With r2SCAN, we obtain for solute nitrogen at the asymmetric Σ75 (3 -4 0)/(2 -11 10) interface between two body-centred cubic molybdenum grains misoriented by 52.2° (lowest arrangement found, 5.37 solute atoms per nm²) a shortest N-Mo distance of 1.98 Å, a mean Bader charge of the N solute atoms of -1.48 e and a mean Voronoi volume of the N solute atoms of 10.2 Å³.